Simulation summary

compound & symmetry & system & functional & remark & result \\
\hline
[Ru(CH$_{3}$N$_{5}$)$_{2}$(OH)$_{2}$(H$_{2}$O)$_{2}$]+ (solvent: water) & - & octahedral, doublet, ligand bound by 2 ring N, protonated at ring N ×2; ligand, in any protonation state: 5-aminotetrazolate & B3LYP-D4/C-PCM with no outer waters & - & O–H bond length for the most positively charged H 0.972 Å; vibrational zero-point energy 551.4 kJ mol⁻¹; CN_Ru 6 \\
amorphous InGaZnO$_{4}$ bearing 6.9 OH groups per square nanometer & - & C atom (bonded to H and 2 O) of intact adsorbed HCOOH, surface concentration Γ = 0.86 nm⁻² & r2SCAN on r2SCAN+rVV10 geometries & one small patch, and a learned potential made the glass; the surface is metastable, as it has a lower form & Bader charge on C in the ground state 1.68 e \\
surface reaction cyclo[CH(O)CH$_{2}$CH$_{2}$CHCHCH$_{2}$CH$_{2}$CH](ads) → cod(ads) + O(ads) on Cu(111) & - & cod: 1,5-cyclooctadiene & harmonic transition-state theory on r2SCAN+rVV10//rev-vdW-DF2 & the same calculation in rev-vdW-DF2 missed its lab check on barriers & log10 k$_{fwd}$ (s⁻¹) at 200 °C 5.8; log10 k$_{fwd}$ (s⁻¹) at 300 °C 7.2; log10 k$_{fwd}$ (s⁻¹) at 400 °C 8.1; 300 °C reverse rate constant per site at unit coverages, log10(k/s⁻¹) 5.0 \\
wurtzite gallium(III) nitride & P6$_{3}$mc & interstitial H atom neighboring F on the N site (H$_\text{i}$–F$_\text{N}$), charge +1, atom: N with 4 Ga at 1.91 to 1.97 Å, 3.3 Å from the defect & r2SCAN ΔSCF & such values missed their lab check & N 1s core-level shift (CLS) referenced to the ideal bulk crystal 0.65 eV; initial-state N 1s binding-energy shift with respect to the pristine crystal 0.67 eV; final-state contribution to the N 1s core-level shift relative to the perfect crystal -0.02 eV \\
Ru/Si-terminated CsCl-type RuSi(110) with one Ru atom replaced by O at a depth of 2.2 Å & - & O moves off-site on relaxation & rev-vdW-DF2 & metastable, as the impurity lies over 1 eV lower away from the site & signed vertical distance of O above the clean slab's top atoms -2.72 Å; off-site relaxation distance of oxygen 1.13 Å; O–Si NN distance 1.76 Å; Bader charge on O -1.49 e; maximum host-atom displacement Δr$_{max}$ 0.18 Å \\
zinc-blende gallium(III) arsenide & - & Mo on the Ga site (Mo$_\text{Ga}$) & DD-RSH-CAM & - & zero-phonon line (ZPL) for hole capture at q = 0 0.88 eV; reorganization energy for hole capture by the q = 0 defect 0.27 eV; avg. phonon energy (h⁺ capture at q = 0) 22 meV; lower bound on the HR factor for hole capture at charge 0 12.5; classical energy barrier for hole capture by multiphonon emission at charge 0 0.34 eV; luminescence band maximum for radiative capture of a hole by the defect with charge 0 0.61 eV \\
RhSi & P213 & free-standing 0.59 nm diameter [100] nanowire, 10 atoms per repeat, as Rh5Si5, 300 K, current along the wire & PBEsol on rescaled r2SCAN geometries & not checked against measurements; partly reconstructed from the ideal cut & ballistic electrical conductance for a chemical potential shift of -0.2 eV 1.34 G₀; ballistic electrical conductance for a chemical potential shift of -0.1 eV 1.01 G₀; ballistic electrical conductance for a chemical potential shift of +0.1 eV 1.00 G₀; ballistic electrical conductance for a chemical potential shift of +0.2 eV 1.02 G₀ \\
a-In-Ga-O (cation ratio In:Ga = 3:1) & - & O atom (bonded to 2 In and 1 Ga; 3.11 Å from the defect) at interstitial H (charge -1; as a hydroxyl; nearest metals Ga at 2.5 Å, In at 2.6 Å, In at 2.9 Å, Ga at 3.0 Å and In at 3.1 Å) & LAK on r2SCAN geometries & such values missed their lab check; a learned potential made the glass; metals trap two of the electrons, and in HSE06 such forms are almost never as stable as charge +1 & C_Q (e²qQ/h) of ¹⁷O 5.61 MHz \\